With r2SCAN+rVV10 on r2SCAN geometries, we obtain for cleavage along a (0001) plane doped with Mn at Ru sites in Ru [P63/mmc] (manganese sheet concentration 3.95/nm², equivalent to 1 in every 4 primitive planar cells, neutral supercell, split at an interlayer distance of 2.13 Å) (remark: not checked against measurements; r2SCAN probably overstates the clean faces' magnetism) a change in rigid work of separation per Mn atom relative to the pure crystal of -0.66 eV, a σ_max of the rigid traction–separation curve (estimated at the r²SCAN peak position) of 39.0 GPa and an estimated change in peak cohesive stress (σ_max − σ_max,pure)/σ_max,pure at the r2SCAN peak-traction opening of -7.2 %.